First-principles data

HSE gives TlSnVI₆ (thallium tin vanadium iodide) in P312, trigonal a calculated direct band gap of 0.79 eV and a calculated fundamental gap including spin–orbit effects of 0.55 eV.

r²SCAN gives Ca2Ir4GeAs3 in P-4m2 a shear modulus G of 52.1 GPa, a Young's modulus E of 140 GPa, a Poisson's coefficient ν of 0.35, a ρ of 10.6 g/cc, an incompressibility K of 151 GPa and a universal anisotropy index (5G_V/GR + KV/KR − 6) of 0.06.

r2SCAN+rVV10 gives C₁₀H₇N₃O in P1̄, triclinic a nitrogen 2p occupation number per atom of 3.7 and a nitrogen 2p band centre (filled states only, valence band top at zero) of -4.98 eV.

r²SCAN gives Ni₄InSb (nickel indium antimonide) in Cmcm, orthorhombic an elastic constant C11 of 222 GPa, an elastic constant C12 of 118 GPa, an elastic constant C13 of 117 GPa, an elastic constant C22 of 247 GPa, an elastic constant C23 of 85.5 GPa and an elastic constant C33 of 281 GPa.

r2SCAN+U predicts that SrCa₇Mn₅Ti₃O₂₄ in Cm, monoclinic has an effective density of states in the valence band at 300 K of 8.2e+19 cm⁻³, an energy separation to the next valence band of the same spin of 0.06 eV and a magnitude of the VBM offset between spin channels of 0.06 eV.

r²SCAN predicts that the Mg-Pd-Ga compound MgPd₂Ga₅ in Immm, orthorhombic has a mean atoms-in-molecules (AIM) charge on Mg of 1.57 e, a mean atoms-in-molecules (AIM) charge on Pd of -1.19 e and a mean atoms-in-molecules (AIM) charge on Ga of 0.16 e.

r2SCAN+U predicts that CaZnMnF₆ (calcium zinc manganese fluoride) in P3̄1c, trigonal has an energy separation to the next valence band of the same spin of 0.00 eV.

r²SCAN predicts that Y2Pd6P in Fm-3m has a ratio of absorption cross-section to particle volume for a small sphere suspended in water at wavelengths of 400 to 700 nm of 16 μm²/μm³ and a ratio of absorption cross-section to particle volume for a small sphere suspended in water at wavelengths of 700 to 1350 nm of 10 μm²/μm³.